Calculated properties

Calculations on V3F10 [Pmma] with r²SCAN+U yield a transport spin polarisation of 100 %. Calculations on AsCoNdO [P4/nmm] with r²SCAN yield a transport spin polarisation of 42 %. With r²SCAN, we obtain for Mn3N8Sr8 [C2/m] a transport spin polarisation of -99 %. Calculations on NiS3TlU [Cmcm] with r²SCAN yield a transport spin polarisation of 100 %.